formula, space group, system, theory, remark, result
Hf₀.₅Zr₀.₅O₂ in the monoclinic P21/c phase with cation-site fractions of 6.25% Y and 6.25% Sc and a compensating O-site vacancy fraction of 3.12%, -, "stress-free, one quasi-random Hf14Zr14Y2Sc2O62 cell", HSE06 on r2SCAN+rVV10 geometries, not checked against measurements, calculated VBM–CBM gap (counting any defect levels) 5.2 eV
the reaction Ir(CO)3* → Ir(CO)2* + CO* on Ir(211), -, -, r2SCAN+rVV10//rev-vdW-DF2, the same calculation in rev-vdW-DF2 missed its lab check, "intrinsic activation energy of the surface step, from the adsorbed reactant 0.09 eV"
reaction Mo((CH3)3CN)2(N(CH3)2)2* → Mo(CH3C(CH2)(CH3)N)((CH3)3CN)(N(CH3)2)2* + H* on Mo(110) precovered with 3.4 N(CH3)2 per nm², -, 1.75 nm² cell, rev-vdW-DF2, "the layer rearranges into a higher form than its reference, and a lower one may exist", "length of the breaking C-H bond in the transition state 1.56 angstrom; transition-state imaginary-mode wavenumber with immobile slab atoms, sign dropped 1079 cm⁻¹; net Bader charge of the adsorbate at the transition state -1.68 e; zero-point energy correction to the forward activation energy -0.02 eV"
a-HfO₂ with an OH site density of 6.7 sites/nm², -, "reaction O-H* + Hf(NMe2)4 → O-Hf(NMe2)3* + HNMe2 (Hf(NMe2)4 = tetrakis(dimethylamido)hafnium) at a full inhibitor layer of methanesulfonic acid (bound by MeSO3H + OH* → CH3SO3* + H2O; 4.2 per nm²), 1.19 nm² cell", r2SCAN+rVV10, "not checked against measurements; a surface atom is drawn up, over an unknown barrier; one patch of a glass that a learned potential made; other bonds change too", "ΔE, separated reactants → adsorbed products -1.24 eV; ΔE, separated reactants → separated products -0.41 eV"
a-SiO₂ with an OH site density of 4.1 sites/nm², -, "reaction O-H* + Hf(MeCp)2Me(OMe) → O-Hf(MeCp)2Me* + MeOH (Hf(MeCp)2Me(OMe) = methoxo(methyl)bis(methylcyclopentadienyl)hafnium) at a full inhibitor layer of (dimethylamino)trimethylsilane (bound by SiMe3(NMe2) + H* → SiC3H9* + C2H7N; 2.8 per nm²), 1.45 nm² cell", r2SCAN+rVV10, one patch of a glass that a learned potential made; the slab has a lower form, "qB(reacting H, TS) from Bader charge analysis 0.68 e; qB(reacting Hf, TS) from Bader charge analysis 2.26 e"
amorphous In-Ga-Zn oxide (In:Ga:Zn = 4:2:3), -, "O atom (bonded to 2 In and 2 Zn; 2.70 Å from the defect) at interstitial H (charge -1; as H on metal; nearest metals Zn at 1.8 Å, In at 1.9 Å, Zn at 3.0 Å, Zn at 3.1 Å and In at 3.2 Å)", r2SCAN, "not checked against measurements; a learned potential made the glass; usually not the lowest form at this charge; without the cell's charged background, about 0.2 eV higher per unit of positive charge; with the core hole its sign may differ", initial-state oxygen 1s core-electron binding energy minus its mean value in the film without defects -0.11 eV; initial-state oxygen 1s core-electron binding energy minus that of the same atom without the defect -0.27 eV
porous organosilicate glass (SiCOH) with two methyl groups to three Si (modelled as Si27C18O45H54), -, "reaction Si-O + HF → Si-F + H-O of one molecule with one Si-O bond, at one 1.63 Å bond picked as typical, with the attacked Si bonded to 3 O and 1 C, and the leaving O to 2 Si at an angle of 133° to the bond, with the molecule beside it, before it reacts", r2SCAN+rVV10, the glass is a bond-switching model, atoms-in-molecules (AIM) charge on the Si undergoing attack 3.14 e; Bader charge on the leaving O atom -1.63 e; q_Bader(F of the molecule) -0.81 e; net atomic charge of the transferred H from Bader analysis 0.76 e
the gas-phase reaction GaH2(nPr) → GaH2 + nPr, -, -, PBE0-D3(BJ), -, reactant Ga-C distance to the leaving group 1.964 angstrom; Σ(Wiberg-Mayer bond orders) to the leaving ligand 0.90; relaxed force constant of the bond that breaks 225 N/m; Bader charge of the leaving ligand in the reactant -0.39 e; electronic bond dissociation energy without fragment relaxation 339 kJ mol⁻¹
ordinary Si-Si bond near the interface between SiO₂ and Si(110) (model 2), -, "1.9 Å into the Si from interface 2, at a site bonded to 1 O + 3 Si", HSE06, one site in one model, "net spin moment of the cell at charge 0 0.00 μ_B; d_min(Si–Si) across the vacancy, q = 0 2.33 angstrom"
"TiO₂(110) (rutile, clean surface)", -, surface O atom (bonded to 3 Ti; 2.5 Å below the surface's top heavy atom; one of 6 alike), PBEsol ΔSCF on r2SCAN+rVV10 geometries, -, "O 1s binding energy (referenced to the vacuum level, calibrated to one measured line) 535.52 eV; O 1s binding energy shift relative to the substrate peak -0.60 eV"
Cu, Fm-3m, "randomly placed interstitial H atoms, 12.0 per 100 lattice sites", PBEsol, -, typical H–H nearest-neighbor distance 2.58 angstrom; typical nearest-neighbor distance from H to Cu 1.81 angstrom; typical Cu–Cu nearest-neighbor distance 2.50 angstrom
single-layer In₂S₃ with an α-In₂Se₃-type structure, -, "at -1% biaxial strain, in a form that is polar, but stacked as AbBaC, on the polar form's lattice", LDA, not checked against measurements, relative energy with respect to the polar structure 9.01 meV per 5-atom cell
underdense amorphous InGaZnO₄ of density 4.75 g/cm³, -, "In atom (with a share of the trapped electrons; neighbours O at 2.10, 2.14 and 2.21 Å; nearest metal Zn at 2.63 Å; 4.96 Å from the defect) at interstitial H (charge -1; as a hydroxyl; nearest metals Zn at 2.4 Å, In at 2.7 Å, Ga at 3.0 Å, Zn at 3.4 Å and Zn at 4.0 Å)", r2SCAN, "such values missed their lab check, which had only other elements; a learned potential made the glass; metals trap two of the electrons, and in HSE06 such forms are almost never as stable as charge +1; includes a lasting rearrangement of the glass", ¹¹⁵In quadrupole coupling C_Q (eQV_zz/h) -325 MHz; EFG asymmetry parameter η 0.23
the gas-phase ion-pair formation e⁻ + [CuBr]2 → CuBr⁺ + CuBr⁻ + e⁻, -, -, PBE0-D3(BJ)//ωB97X-D3(BJ), not checked against measurements, thermodynamic energy threshold E_thr at 0 K 10.34 eV
wurtzite gallium nitride, No. 186, "Feᵢ defect, charge +3, spin 5/2, about C3v symmetry, nucleus: Ga with 4 N at 1.93 to 2.05 Å, 3.99 Å from the atom with the most spin, mean of 3 alike", HSE06, -, ⁶⁹Ga quadrupole coupling constant 34.1 MHz; EFG asymmetry parameter η 0.11; net spin within the atom's Voronoi cell 0.016 electrons; net s-electron spin within the atom's projector augmented-wave sphere 0.003 electrons; p contribution to the site's PAW-sphere spin magnetisation 0.010 electrons; d-projected spin magnetization within the atom's PAW sphere 0.004 electrons
gas-phase reaction Rh(EtCp)(cod) → Rh(CH3)(cod) + cyclo[C(CH2)CHCHCHCH], -, "cod: 1,5-cyclooctadiene", transition-state theory on ωB97M-V//PBE0-D3(BJ) with Lindemann falloff, "this method missed its lab check on main-group rates; the saddle lies below the separated products; a bond opens before this saddle, over an unknown barrier", log10 of the upper limit to the rate constant in s⁻¹ at 300 °C in 100 Pa of N₂ -12.4
the reactant complex of the gas-phase oxidative addition NiCl2 + H2O → NiH(OH)Cl2, -, triplet, ωB97X-D3(BJ), -, O–H distance (bond broken in the reaction) 0.97 angstrom; MBO(O–H) for the bond broken during the reaction 0.96; r(Ni–O) for the bond made in the reaction 2.04 angstrom; Ni-O Mayer bond order (bond formed by the reaction) 0.36; r(Ni–H) for the bond made in the reaction 2.55 angstrom; Ni-H Mayer bond order (bond formed by the reaction) 0.00
gaseous Ti(OtBu)2, -, name: bis(tert-butoxo)titanium, ωB97M-V//ωB97X-D3(BJ), -, multiplicity of the most stable spin state 3
Co(tmeda)(CH3)Cl adsorbed on Al/Co-terminated CoAl(110), -, tmeda: tetramethylethylenediamine, rev-vdW-DF2, "some starts fell apart, so it may be short-lived", shortest adsorbate-to-substrate Co–Al bond distance 2.39 angstrom; nearest-neighbour distance from adsorbate Co to surface Co 2.69 angstrom; shortest adsorbate-to-substrate C–Co bond distance 2.04 angstrom; shortest adsorbate-to-substrate C–Al bond distance 2.51 angstrom; shortest adsorbate-to-substrate H–Co bond distance 1.59 angstrom; shortest adsorbate-to-substrate Cl–Co bond distance 2.31 angstrom
amorphous 3:1:2 indium-gallium-zinc oxide, -, "In atom (neighbours O at 2.14, 2.16, 2.18, 2.30, 2.39 and 2.54 Å; nearest metal In at 3.04 Å; 4.88 Å from the defect) at an O vacancy (charge +1; the missing O was bonded to 3 In and 1 Ga; nearest metals In at 2.0 Å, In at 2.2 Å, In at 2.3 Å, Ga at 2.9 Å and Zn at 3.2 Å)", LAK on r2SCAN geometries, a learned potential made the glass; this form is never the stable one in HSE06, s-channel spin population in the atom's projector augmented-wave sphere 0.002 electrons; p spin population ρp inside the atom's PAW sphere 0.000 electrons; local d spin magnetization in the PAW sphere 0.000 electrons
third transition state in the aqueous cleavage of the Si-O bond of SiF3-OSiH3 (a cluster model of SiO2) by HF2⁻ with NH4⁺, -, "3 further explicit waters, etchant at 1 mol/L, its parts already together, associative path; at this point: Si-O breaks", B3LYP-D4/C-PCM, -, Si-O bond distance (bond to the leaving group) 3.049 angstrom; imaginary frequency (absolute value) 60 cm⁻¹
P42/mnm phase of SnO₂ in which zirconium substitutes for 3.12% of the tin atoms (8.6×10²⁰ dopants per cm³), -, "periodic array of neutral dopants, at the undoped r2SCAN lattice, no spin-orbit coupling", TASK on r2SCAN geometries, not checked against measurements, "conduction electron group velocity as a fraction of the undoped band's at the filling level for one electron per dopant atom, corrected for folding by the dopant superlattice 0.98; spectral weight of the unfolded conduction band at the level corresponding to one electron per dopant 96 %; Zr character of the conduction band at the Fermi level corresponding to one electron per dopant 0.3 %; wavefunction weight of the undoped conduction band on the replaced atom, at the nominal Fermi level for one electron per impurity atom 1.7 %"
silicon, No. 227, "Fe_Si at the perfect screw dislocation, Burgers vector 1/2⟨110⟩, line along ⟨110⟩, core structure: glide set, reconstructed with a double period, one defect per 15.4 Å of line", r2SCAN, -, "distance between Fe and its closest neighboring atom at the core, charge 0 2.35 angstrom; Löwdin atomic charge of Fe at the dislocation core (defect charge state 0) 0.66 e; Hirshfeld-projected atomic moment of iron at the dislocation core for defect charge 0 2.28 μ_B; separation between the most favourable binding site and the centre of the dislocation core in charge state 0 2.7 angstrom; excess Voronoi volume of its most stable site in the clean dislocation core, for charge state 0 4.8 %"
gaseous AlH(OSiH3), -, name: hydrido(siloxo)aluminium, CCSD(T)//ωB97X-D3(BJ), not checked against measurements, vertical ionization potential 7.88 eV; adiabatic IE 6.96 eV; vertical EA 0.99 eV; adiabatic electron affinity 1.37 eV; anion vertical electron detachment energy (VEDE) 1.88 eV
HBr adsorbed on bare TiN(100), -, "coverage 0.86 per nm², intact", RPA@PBEsol//r2SCAN+rVV10, "not checked against measurements; at best metastable, as a reacted form is lower in r2SCAN+rVV10", binding energy to the surface (negative if bound) -0.18 eV
aqueous cleavage of the Si-N bond of Si(OH)2-NH in the ring Si(OH)2NH(SiH2NH)2 (a cluster model of silicon nitride) by F⁻, -, "3 further explicit waters, etchant at 1 mol/L, associative path", ωB97M-V/SMD//B3LYP-D4, this method missed its lab check, Eel(product complex) − Eel(separated reactants) -76.8 kJ mol⁻¹
gaseous HOCH2CH2OH, -, name: ethylene glycol, binary-encounter-Bethe (BEB) theory on Hartree-Fock orbitals with an ωB97M-V threshold, -, peak total electron-impact ionisation cross-section 8.48 Å²
Si-Si dimer bond cleavage by aqueous HF₂⁻ at Si(OH)-Si in the H-terminated nine-atom Si(100) cage cluster model of silicon, -, "3 further explicit waters, etchant at 1 mol/L, associative path", ωB97M-V/SMD//B3LYP-D4, this method missed its lab check, largest free energy barrier at 25 °C measured from the reactants or any preceding minimum 49.8 kJ mol⁻¹; decadic logarithm of the Eyring–Polanyi rate per bond in s⁻¹ at 25 °C with etchant at 1 mol dm⁻³ 4.1; dilute-limit log k at 25 °C (k = second-order Eyring rate constant per bond in M⁻¹ s⁻¹) 4.1
one W atom on free-standing pristine monolayer 1H-WSe2, -, -, RPBE on r2SCAN+rVV10 geometries, not checked against measurements; assumes that the spin changes freely; a lower state that displaces an atom of the sheet isn't counted, cross-layer diffusion barrier from the global-minimum site 1.42 eV
β-silicon nitride, -, "C(N)-C(Si) pair, charge 0, spin 1/2, on the N site with 3 Si at a mean 1.73 Å, about Cs symmetry, nucleus: N with 1 C at 1.53 Å and 2 Si at 1.77 Å, 2.51 Å from the atom with the most spin, mean of 2 alike", HSE06, "the sign means little, as η is near 1", ¹⁴N nuclear quadrupole coupling constant -4.03 MHz; EFG asymmetry parameter η 0.94
silicon–hydrogen bond hydrolysis by liquid water for silicon modeled as a Si(SiH₃)₂(OH)-H cluster, -, "3 further explicit waters, in pure water, associative path", DLPNO-CCSD(T)/CBS//B3LYP-D4 plus ωB97M-V/SMD solvation, this method missed its lab check, "complexation free energy at 25 °C (reactant complex minus separated reactants) 14.4 kJ mol⁻¹; ΔG of the adduct intermediate with respect to the separate reactants at 25 °C 106.6 kJ mol⁻¹; free energy of the second transition state (Si–H bond breaking and hydrogen transfer) with respect to the isolated reactants at 25 °C 111.6 kJ mol⁻¹; product-complex free energy at 25 °C, referenced to the free reactants -57.8 kJ mol⁻¹"
OH⁻ formation via the gas-phase ion-pair process Al(OH) + e → OH⁻ + Al⁺ + e, -, -, B2GP-PLYP-D3(BJ)//ωB97X-D3(BJ), not checked against measurements, thermodynamic energy threshold E_thr at 0 K 9.72 eV